DFT results

- clean W(110) surface, reaction [C4H7O]* + MoF6 → F* + [C4H7O]MoF5* at a full inhibitor layer of butanal (bound by butanal → C4H7O* + ½ H2; 4.0 per nm²), in-plane cell area 1.48 nm², pressure of the gas 10 Pa: transition-state theory on rev-vdW-DF2//r2SCAN+rVV10 (remark: not checked against measurements; from a constrained structure, not a true saddle; the adsorbed precursor is ionized, so this holds only at about one per cell; the top may be a constrained point on the way into the layer; with estimated vibrations) Arrhenius parameter Ea for the rate constant from the adsorbed state at 400 °C 0.79 eV, log10 of the first-order rate constant for reaction of the adsorbed species, in s⁻¹, at 400 °C 6.1, log10 of the forward rate per site in s⁻¹ at 400 °C, ignoring the reverse reaction 0.5
- a-HfO₂ with an OH site density of 6.7 sites/nm², reaction O-H* + Y(MeCp)3 → O-Y(MeCp)2* + MeCpH (Y(MeCp)3 = tris(methylcyclopentadienyl)yttrium) at a full inhibitor layer of butanethiol (bound by BuSH + OH* → C4H9S* + H2O; 3.3 per nm²), lateral cell area: 1.19 nm²: r2SCAN+rVV10 (remark: not checked against measurements; a spectator ligand has slipped on or left its metal; a surface atom is drawn up, over an unknown barrier; an unconfirmed saddle; one patch of a glass that a learned potential made) energy of the transition state with respect to the separated reactants 1.29 eV, change in transition-state energy on inhibition, inhibited minus uninhibited, most favourable site on each surface 2.28 eV
- clean Pt(111) surface, reaction Ru(tmm)(CO)3 → C7H5O3Ru* + H* (by C-H scission; Ru(tmm)(CO)3 = tricarbonyl(trimethylenemethane)ruthenium) at a full inhibitor layer of acetic acid (bound by AcOH → C2H3O2* + ½ H2; 7.2 per nm²), less one molecule per cell,, lateral cell area: 1.67 nm²: rev-vdW-DF2//r2SCAN+rVV10 (remark: not checked against measurements) energy change of reaction from isolated reactants to adsorbed products 1.54 eV
- bare TiN(100), reaction [C6H6N]* + Mo(MeCp)(CO)2(NO) → [C6H6N]Mo(MeCp)(CO)(NO)* + CO (Mo(MeCp)(CO)2(NO) = dicarbonyl(methylcyclopentadienyl)(nitrosyl)molybdenum) at a full inhibitor layer of aniline (bound by aniline → C6H6N* + ½ H2; 4.5 per nm²), 1.78 nm² cell: rev-vdW-DF2//r2SCAN+rVV10 (remark: not checked against measurements; from a constrained structure, not a true saddle; its electronic state is in doubt) ETS − EIS, with the adsorbed state as initial state (IS) 4.54 eV